Simulation summary

PBE+D3(BJ) run on ordered Zr₀.₅Ti₀.₅Se₂ (#10), biaxial ε_∥ = +0.5%, (100) plane finished: N(E) within ~0.2 eV of E_F = 0.207 states/eV per atom, E(ε) − E(0) = 0.355 meV atom⁻¹, average in-plane stress (tensile positive) = 0.630 GPa
r²SCAN run on NiCu₃ (#65), at a pressure of 6 GPa finished: N(E) within ~0.2 eV of E_F = 0.467 states/eV per atom, average electron speed at the Fermi level = 5.926 10⁵ m/s